Computed values

germanium (Ge), substitutional magnesium impurity, at the measured lattice, charge -1, spin 1/2, about Cs symmetry, nucleus: Ge with 4 Ge at 2.44 to 2.46 Å, 6.32 Å from the atom with the most spin, mean of 2 alike by r2SCAN on HSE06 geometries (remark: not fully relaxed; probably depends on the cell's size; sensitive to the k-mesh; the isotropic part lacks core polarization) => isotropic hyperfine coupling A_iso of the ⁷³Ge nucleus -1.78 MHz, uniaxial part (A∥ − A_iso)/2 of the Ge-73 hyperfine tensor -1.41 MHz